Computed values

According to PBE, Ta2TiC3 in Immm (remark: doubtful: it includes the strain energy of another functional's geometry) has a ΔH_mix relative to TaC (Fm3̄m) and TiC (Fm3̄m) of -61.36 meV/atom.